First-principles data

Task: estimate the LAK result for ordered MgSn0.5Si0.25Ge0.25N2 (space group P1) (remark: doubtful: it includes the strain energy of another functional's geometry).
Answer: energy of mixing from Mg2SnGeN4 and Mg2SnSiN4 in the Pc structure 2.700 meV/atom